Simulation summary

Crystal, Space group, Method, Remark, Mixing enthalpy with respect to Fm-3m TiAg2Al and Fm-3m TiNi2Al [meV per atom]
Ag3Al4Ni5Ti4, P-43m, LDA, doubtful: it includes the strain energy of another functional's geometry, 59.06